Calculated properties

formula	symmetry	system	theory	electronic DOS in a window of about ±0.4 eV centered on the Fermi energy [states/eV per atom]
Co₃GaAl₂	P4/mmm	Hg on the Ga site, 1 in 4	HSE06 hybrid DFT	0.181
Nb3Se4	P63/m	La substituting for Nb, 1 in 12	AM05	0.425
Y₂Au₃Ga₄Al	C222	Li on the Ga site (site 3 of 3), 1 in 12	DFT (PBEsol)	0.408
hexagonal W₂N₃	-	-	r²SCAN+D3(BJ)	0.353